DFT results

We ran r2SCAN molecular dynamics on one impact of a neutral 15 eV Ar atom on CH3-functionalized amorphous SiO2 (4.1 Si-CH3 per nm²) (normal impact, aimed 0.1 Å from the top Si atom, perpendicular distances of the path 1.28 Å to H 1.7 Å above the top and 1.40 Å to C 0.8 Å above the top, slab temperature 0 K, depth zero at the host's highest atom, positive into the slab, negative above) (remark: the total energy wasn't well conserved; one trajectory, not a mean; a learned potential made the glass) and found that its E_kin of the slab at 196 fs is 4.97 eV and its E_kin of the slab at 519.7 fs is 2.94 eV.
When one impact of a neutral 25 eV Ar atom on reconstructed F-terminated amorphous Al2O3 (normally incident, aimed 1.32 Å from F at height 0.7 Å and 1.45 Å from Al at depth 0.5 Å, substrate temperature 0 K, depths relative to the highest substrate atom, negative above it) is calculated with r2SCAN molecular dynamics (remark: one trajectory, not a mean; a learned potential made the glass), the E_kin of the slab at 37 fs is 7.49 eV, the E_kin of the slab at 42.1 fs is 9.94 eV, the E_kin of the slab at 72.7 fs is 7.79 eV, the E_kin of the slab at 108.1 fs is 8.32 eV, the E_kin of the slab at 122.8 fs is 9.03 eV and the E_kin of the slab at 153.3 fs is 9.93 eV.